First-principles data

[LDA] Pca2₁ Hf₀.₅Zr₀.₅O₂ with Y on 12.5% and Nb on 12.5% of the cation sites, stress-free, one quasi-random Hf12Zr12Y4Nb4O64 cell, single domain, axis 1 the long one and 3 along the polarization as counted from fluorite (remark: not checked against measurements): piezoelectric stress constant e33 = -1.81 C m⁻², piezoelectric stress constant e31 = -1.50 C m⁻², piezoelectric stress constant e32 = -1.64 C m⁻², piezoelectric stress constant e15 = -0.21 C m⁻², piezoelectric stress constant e24 = 0.83 C m⁻²
[r2SCAN+rVV10] amorphous silicon nitride with 20 at.% incorporated H (SiN:H, simulated as Si₄₄N₆₂H₂₆), reaction Si-H + HBr → Si-Br + H2 of one molecule with one Si-H bond, at one 1.48 Å bond picked as typical, with the attacked Si bonded to 1 H and 3 N, and the leaving H to 1 Si (remark: this method missed its lab check on reaction energies; the glass is a bond-switching model): energy of reaction (referenced to the free gas and pristine glass, with the byproduct desorbed to the gas phase, negative when favorable) = -0.08 eV
[PBEsol] H/Si(100)-(2×1) at 1 ML coverage (one H on each dimerized Si), band of the bend of SiH bonded to three Si (6 modes per cell) at the reacting site after the step Si-H* + SiCl4 → Si-SiCl3* + HCl, 1.2 nm² cell (remark: not checked against measurements; the product may have lower forms; rough, from few k-points): IR band intensity per simulation cell (sum over both field directions parallel to the surface) = 1700 km/mol
[r2SCAN with semicore states] amorphous InGaZnO4 (cooled at 3 K/ps), O atom (bonded to 2 In, 1 Ga and 1 Zn at 1.90 to 2.27 Å) (the higher in coupling of 2 such), defect-free, quenched sample 8 (remark: such values missed their lab check; a learned potential made the glass): oxygen-17 quadrupolar coupling C_Q = -1.43 MHz